Simulation summary

PET-OMat-S (machine-learned potential) predicts that Ga5PAs2Sb2 (Imm2) has a volume of 26 Å³ per atom.

PET-OMat-S (machine-learned potential) predicts that ordered AlP$_{0.6}$As$_{0.4}$ (R3m, rhombohedral) (+2.4% isotropic strain within the (0001) plane) has a volume of 23 Å³ per atom.

r2SCAN gives PbSnTe$_2$ (R$\bar{3}$m, rhombohedral) a volume of 34 Å³ per atom.

r²SCAN+rVV10 predicts that Co$_2$MnFe (P4/mmm, tetragonal) has a volume of 11 Å³ per atom.

optB86b-vdW gives ordered Hf$_{0.5}$Zr$_{0.5}$TaGe (I4mm, tetragonal) a volume of 18 Å³ per atom.

PET-OMAD-S (machine-learned potential) predicts that ordered Cd$_{0.5}$Hg$_{0.5}$Se (P$\bar{4}$m2, tetragonal) (pressure: 8 GPa) has a volume of 25 Å³ per atom.

r2SCAN gives ordered ScTaSn$_{0.75}$Ge$_{0.25}$ (I4mm, tetragonal) a volume of 21 Å³ per atom.

PET-OMat-S (machine-learned potential) predicts that Cd$_2$HgS$_2$Te (P3m1, trigonal) has a volume of 30 Å³ per atom.